* Ba₂TlTaO₆ [Fm3̄m]: DFT (r2SCAN) (remark: without LO-TO splitting) ω_max(Γ) 807 cm⁻¹
* HfCr₂SiC₄ [P3m1]: optPBE-vdW enthalpy of formation 0.13 eV per atom